DFT results

Calculations on kesterite-type SnZnCu$_{2}$Se$_{4}$ (sheared by +4.5% between the [110] and [001] axes) with r²SCAN yield an energy relative to the unstrained structure of 5.454 meV atom⁻¹ and a τ of 1.675 GPa.